[PBE+D3(BJ)] TaMo3S8 in Pmm2, P replacing S (P(S)) (site 1 of 4), 1 out of 16: lattice constant a = 3.190 Å, lattice constant b = 11.90 Å, lattice constant c = 5.526 Å, mean distance from the doped site to its 3 nearest neighbours = 2.452 Å, change in volume per atom = -0.412 %